Calculations on one impact of a neutral 25 eV Xe atom on surface obtained by adding 10.2 Cl atoms per nm² to pristine Si(100) with tilted dimers in p(2×2) order (vertical incidence, aimed 0.1 Å from the highest Si, line passing 1.85 Å from an Cl at z = +1.0 Å and 0.10 Å from an Si at z = 0 (z up from the top), slab 0 K, depth below the host's top atom, negative above) with r²SCAN molecular dynamics (remark: one trajectory, not a mean) yield a kinetic energy of the projectile (at 1.3 fs) of 25.02 eV, a kinetic energy of the projectile (at 11.6 fs) of 24.93 eV, a kinetic energy of the projectile (at 22.3 fs) of 24.21 eV, a kinetic energy of the projectile (at 33.5 fs) of 21.13 eV, a kinetic energy of the projectile (at 46 fs) of 13.50 eV and a kinetic energy of the projectile (at 51.9 fs) of 9.01 eV.

With r²SCAN molecular dynamics, we obtain for one impact of a neutral 25 eV He atom on bare W(100) surface (normal incidence, impact parameters 1.18 and 1.79 Å to two top-layer W atoms, slab at 0 K, depth measured from the topmost host atom, positive inward) (remark: one trajectory, not a mean) a kinetic energy of the projectile (at 212.7 fs) of 7.02 eV.

With r²SCAN molecular dynamics, we obtain for one impact of a neutral 25 eV Kr atom on rearranged form of amorphous SiO2 with F (incident along the normal, aimed at a point 0.1 Å from the highest Si atom, on a line that passes 0.89 Å from F 0.8 Å above the top and 0.10 Å from Si 0.4 Å below the top, slab at 0 K, depths below the host's highest atom, negative above it) (remark: the total energy wasn't well conserved; one trajectory, not a mean; a learned potential made the glass) a kinetic energy of the projectile (at 57.6 fs) of 1.84 eV, a kinetic energy of the projectile (at 97.9 fs) of 0.35 eV, a kinetic energy of the projectile (at 139.5 fs) of 0.39 eV, a kinetic energy of the projectile (at 179.7 fs) of 0.50 eV, a kinetic energy of the projectile (at 263.7 fs) of 0.55 eV and a kinetic energy of the projectile (at 305.7 fs) of 0.55 eV.

With r²SCAN molecular dynamics, we obtain for one impact of a neutral 50 eV Ar atom on β-Si3N4(0001) with 6.0 NH2/nm² and 6.0 NH/nm² after substituting F for 4.0 NH2/nm² (incidence ⊥ surface, F 1.43 Å off the incident axis at depth 0.2 Å, H 1.64 Å off it at depth 0.8 Å, slab T = 0 K, depth from the top host atom (+ below, − above)) (remark: one trajectory, not a mean) a kinetic energy of the projectile (at 33.7 fs) of 6.17 eV, a kinetic energy of the projectile (at 74.9 fs) of 1.97 eV, a kinetic energy of the projectile (at 164.5 fs) of 0.44 eV, a kinetic energy of the projectile (at 238.1 fs) of 0.92 eV and a kinetic energy of the projectile (at 312.4 fs) of 1.92 eV.